| Formula | Space group | Case | Functional | Remark | Hall carrier concentration nH at 295 K (from the magnitude of the mean RH) [×10²² cm⁻³] | Hall mobility per nm of mean free path at 295 K [cm²/(V s)] |
|---|---|---|---|---|---|---|
| YMg4Cu | Cmmm | r2SCAN structure, axes c < a < b | LAK + Boltzmann transport with a constant mean free path | the same calculation in r2SCAN missed its lab check; so anisotropic that a polycrystal's value can lie far from the mean | 5.88 | 0.529 |
| YAl2Si2 | P-3m1, No. 164 | r2SCAN lattice parameters and atomic positions | PBEsol + Boltzmann transport with a constant mean free path | the same calculation in r2SCAN missed its lab check; so anisotropic that a polycrystal's value can lie far from the mean | 1.13 | 3.16 |
| KHg2 | Imma, No. 74 | r2SCAN-optimized geometry with lattice parameters a < b < c | r2SCAN with spin–orbit coupling + Boltzmann transport with a constant mean free path | the same calculation in r2SCAN missed its lab check | 2.28 | 1.42 |
| Ca2Ag7 | Cmcm, No. 63 | at the r2SCAN equilibrium geometry, lattice constants ordered b < a < c | r2SCAN + Boltzmann transport with a constant mean free path | this method missed its lab check | 1.66 | 2.26 |
| Chevrel phase CaMo6S8 | - | r2SCAN lattice parameters and atomic positions | r2SCAN with spin–orbit coupling + Boltzmann transport with a constant mean free path | the same calculation in r2SCAN missed its lab check | 0.982 | 1.72 |
| ScPtIn | P-62m, No. 189 | r2SCAN lattice parameters and atomic positions | LAK + Boltzmann transport with a constant mean free path | the same calculation in r2SCAN missed its lab check; so anisotropic that a polycrystal's value can lie far from the mean | 1.47 | 2.84 |
| CaAuIn2 | Cmcm, No. 63 | after r2SCAN structural relaxation, unit cell with a < c < b | LAK + Boltzmann transport with a constant mean free path | the same calculation in r2SCAN missed its lab check | 3.98 | 0.761 |
| CsCl-type LuPd | Pm-3m | r2SCAN structure | LAK + Boltzmann transport with a constant mean free path | the same calculation in r2SCAN missed its lab check | 9.19 | 0.809 |
| NiAs-type RhBi | - | r2SCAN lattice parameters and atomic positions | PBEsol + Boltzmann transport with a constant mean free path | the same calculation in r2SCAN missed its lab check; the lattice has imaginary phonons at 295 K in one or more functionals; the mean Hall coefficient's sign depends on the scattering that is assumed | 121 | 0.0562 |
| Lu2Ni2In | Cmmm, No. 65 | r2SCAN-optimized geometry with lattice parameters c < a < b | HSE06 + Boltzmann transport with a constant mean free path | the same calculation in r2SCAN missed its lab check; so anisotropic that a polycrystal's value can lie far from the mean | 4.73 | 1.00 |
| Sc2Ni | Fd-3m, No. 227 | r2SCAN lattice parameters and atomic positions | HSE06 + Boltzmann transport with a constant mean free path | the same calculation in r2SCAN missed its lab check | 3.10 | 0.779 |
| FeB-type HfSi | Pnma | r2SCAN structure, axes b < c < a | r2SCAN with spin–orbit coupling + Boltzmann transport with a constant mean free path | the same calculation in r2SCAN missed its lab check | 0.357 | 4.34 |
| Zr5Pb3Te | P6_3/mcm, No. 193 | r2SCAN lattice parameters and atomic positions | r2SCAN + Boltzmann transport with a constant mean free path | this method missed its lab check; the bands' parts of the mean Hall coefficient nearly cancel, so unequal scattering could change even its sign | 1.19 | 1.20 |
| AuTl2 | I4/mcm, No. 140 | r2SCAN lattice parameters and atomic positions | HSE06 + Boltzmann transport with a constant mean free path | the same calculation in r2SCAN missed its lab check | 2.97 | 1.32 |
| Re7B3 | P6_3mc, No. 186 | r2SCAN lattice parameters and atomic positions | r2SCAN + Boltzmann transport with a constant mean free path | this method missed its lab check; the bands' parts of the mean Hall coefficient nearly cancel, so unequal scattering could change even its sign | 10.3 | 0.382 |
| NiHg4 | Im-3m, No. 229 | r2SCAN lattice parameters and atomic positions | r2SCAN + Boltzmann transport with a constant mean free path | this method missed its lab check | 0.887 | 2.84 |
| Pd2PbBi | Cmc21 | r2SCAN structure, axes b < a < c | r2SCAN with spin–orbit coupling + Boltzmann transport with a constant mean free path | the same calculation in r2SCAN missed its lab check | 4.17 | 0.649 |
| AgAuCd2 | Fm-3m, No. 225 | r2SCAN lattice parameters and atomic positions | r2SCAN + Boltzmann transport with a constant mean free path | this method missed its lab check; the lattice has imaginary phonons at 295 K in one or more functionals | 11.4 | 0.570 |
| CaCu5-type LaCu5 | P6/mmm, No. 191 | r2SCAN lattice parameters and atomic positions | LAK + Boltzmann transport with a constant mean free path | the same calculation in r2SCAN missed its lab check; so anisotropic that a polycrystal's value can lie far from the mean | 2.10 | 2.91 |
| h-zirconium ruthenium phosphide | P-62m, No. 189 | r2SCAN lattice parameters and atomic positions | r2SCAN + Boltzmann transport with a constant mean free path | this method missed its lab check; so anisotropic that a polycrystal's value can lie far from the mean | 0.924 | 4.34 |
| monoclinic cobalt diantimonide | P2_1/c, No. 14 | at the r2SCAN equilibrium geometry, lattice constants ordered b < a < c | HSE06 + Boltzmann transport with a constant mean free path | the same calculation in r2SCAN missed its lab check | 0.266 | 2.62 |
| Y2Ni2Sn | Immm, No. 71 | r2SCAN-optimized geometry with lattice parameters a < b < c | LAK + Boltzmann transport with a constant mean free path | the same calculation in r2SCAN missed its lab check | 5.39 | 0.755 |
| A15 Ta3Sb | - | r2SCAN lattice parameters and atomic positions | LAK + Boltzmann transport with a constant mean free path | the same calculation in r2SCAN missed its lab check | 0.886 | 2.30 |
| AuIn2 | Fm-3m | r2SCAN structure | r2SCAN with spin–orbit coupling + Boltzmann transport with a constant mean free path | the same calculation in r2SCAN missed its lab check | 7.86 | 0.687 |
| LaCoGe3 | I4mm, No. 107 | r2SCAN lattice parameters and atomic positions | r2SCAN + Boltzmann transport with a constant mean free path | this method missed its lab check; the bands' parts of the mean Hall coefficient nearly cancel, so unequal scattering could change even its sign | 6.61 | 0.452 |
| ScPtZn | Cmcm, No. 63 | after r2SCAN structural relaxation, unit cell with a < c < b | PBEsol + Boltzmann transport with a constant mean free path | the same calculation in r2SCAN missed its lab check | 40.0 | 0.119 |
| Hf2Co | Fd-3m, No. 227 | r2SCAN lattice parameters and atomic positions | PBEsol + Boltzmann transport with a constant mean free path | the same calculation in r2SCAN missed its lab check | 2.65 | 0.923 |
| ZrIrSi | Pnma, No. 62 | at the r2SCAN equilibrium geometry, lattice constants ordered b < a < c | r2SCAN with spin–orbit coupling + Boltzmann transport with a constant mean free path | the same calculation in r2SCAN missed its lab check; the mean Hall coefficient's sign depends on the scattering that is assumed | 11.2 | 0.283 |
| NiRhAs | P4/nmm | r2SCAN structure | HSE06 + Boltzmann transport with a constant mean free path | the same calculation in r2SCAN missed its lab check | 1.98 | 1.03 |
| LaGa2 | P6/mmm | r2SCAN structure | HSE06 + Boltzmann transport with a constant mean free path | the same calculation in r2SCAN missed its lab check; the lattice has imaginary phonons at 295 K in one or more functionals | 41.2 | 0.0858 |
| NiPdP | P-62m, No. 189 | r2SCAN lattice parameters and atomic positions | r2SCAN + Boltzmann transport with a constant mean free path | this method missed its lab check | 5.58 | 0.904 |
| Sc2RuSi2 | C2/m | r2SCAN structure, axes b < c < a | r2SCAN + Boltzmann transport with a constant mean free path | this method missed its lab check; the bands' parts of the mean Hall coefficient nearly cancel, so unequal scattering could change even its sign; so anisotropic that a polycrystal's value can lie far from the mean | 3.79 | 0.562 |